Calculated properties

[MACE-MPA-0 (machine-learned potential)] MnNiCo6 [No. 123] (remark: without LO-TO splitting): top optical phonon = 228 cm-1